Computed values

When the (001) surface of BaAcSiO3N (P21/c) is calculated with r2SCAN, the ionisation energy is 2.94 eV.
We ran r²SCAN+rVV10 on the (010) surface of B4As3P (Pmn21) and found that its ionisation energy is 4.92 eV.
We ran r2SCAN on the (10-2) surface of Ba4Sr4Ca4H5F19 (C2) and found that its ionisation energy is 4.97 eV.
We ran r2SCAN on the (101) surface of LiSr2TaO5 (Imma) and found that its ionisation energy is 3.12 eV.
When the (102) surface of GaAl3N4 (I-42m) is calculated with r2SCAN, the ionisation energy is 5.79 eV.
When the (100) surface of As2Se2S (C2/m) is calculated with r²SCAN+rVV10, the ionisation energy is 5.36 eV.
When the (121) surface of BeIn2O4 (Pnma) is calculated with r2SCAN, the ionisation energy is 6.56 eV.
We ran r2SCAN on the (310) surface of CaReO4 (I41/amd) and found that its ionisation energy is 4.60 eV.
When the (111) surface of Sr2As7I (P21/m) is calculated with r2SCAN, the ionisation energy is 4.89 eV.
We ran r²SCAN+rVV10 on the (10-2) surface of LiCa3AlAs2Se2 (P2/m) and found that its ionisation energy is 3.77 eV.
When the (110) surface of Tl2TiO3 (Cmcm) is calculated with r2SCAN, the ionisation energy is 5.44 eV.
When the (10-1) surface of Ca2MgTeO6 (P21/c) is calculated with r2SCAN, the ionisation energy is 6.41 eV.